First-principles data

| compound | system | method | remark | isotropic ¹¹⁵In hyperfine coupling [MHz] | principal ¹¹⁵In hyperfine value (smallest in size) [MHz] | principal ¹¹⁵In hyperfine value (middle in size) [MHz] | principal ¹¹⁵In hyperfine value (largest in size) [MHz] |
|---|---|---|---|---|---|---|---|
| a-InGaZnO4 (cooling rate 3 K/ps) | In atom (neighbours O at 2.02, 2.03, 2.14, 2.26 and 2.61 Å; nearest metal Ga at 3.16 Å; 4.32 Å from the defect) at an O vacancy (charge +1; the missing O was bonded to 3 Ga; nearest metals Ga at 1.8 Å, Ga at 2.0 Å, Ga at 2.4 Å, Ga at 2.8 Å and Zn at 3.4 Å) | r2SCAN | not checked against measurements; a learned potential made the glass; this method's Ga and In couplings were 30 to 70% too small in two measured radicals; the isotropic part lacks core polarization; this form is never the stable one in HSE06 | -23.6 | -22.5 | -23.5 | -24.8 |